Simulation summary

When Mn3SeS2 (I4/mmm) is calculated with r2SCAN+rVV10, the density is 4.75 g/cm³, the energy above competing phases is 32 meV/atom and the cohesive energy is 4.22 eV/atom. When WPd4Pt4 (I4/mmm) is calculated with r2SCAN, the density is 16.99 g/cm³, the energy above competing phases is -2 meV/atom, the cohesive energy is 5.41 eV/atom and the states at Fermi level is 0.94 per eV per atom. We ran r2SCAN+rVV10 on La2AlCl (I41/amd) and found that its density is 4.89 g/cm³, its cohesive energy is 4.53 eV/atom and its states at Fermi level is 0.585 per eV per atom. When ScHCl (R-3m) is calculated with r2SCAN+rVV10, the density is 2.94 g/cm³, the energy above competing phases is -78 meV/atom, the cohesive energy is 4.22 eV/atom and the states at Fermi level is 0.19 per eV per atom. When LaPdP (P63/mmc) is calculated with r2SCAN+rVV10, the density is 7.32 g/cm³, the energy above competing phases is -85 meV/atom, the cohesive energy is 5.52 eV/atom and the states at Fermi level is 0.16 per eV per atom. We ran r2SCAN on In3SiTe2 (P-3m1) and found that its density is 6.42 g/cm³, its energy above competing phases is 187 meV/atom, its cohesive energy is 2.87 eV/atom and its states at Fermi level is 0.31 per eV per atom. When ScZr intermetallic (Pm-3m) is calculated with r2SCAN, the density is 4.78 g/cm³, the energy above competing phases is 193 meV/atom, the cohesive energy is 4.67 eV/atom and the states at Fermi level is 2.24 per eV per atom. We ran r2SCAN+rVV10 on the calcium chromium nitride Ca3CrN3 (P63/m) and found that its density is 3.16 g/cm³, its energy above competing phases is 34 meV/atom, its cohesive energy is 4.64 eV/atom and its states at Fermi level is 0.29 per eV per atom.